DFT results

SnPb2Si3Ge6 (10-10) (space group P31m, trigonal), 6.2 Å thin film / DFT-r2SCAN / mean distance to the nearest neighbour: 2.442 Å / distance between the film's outermost nuclei: 5.018 Å / shortest distance between two atoms: 2.312 Å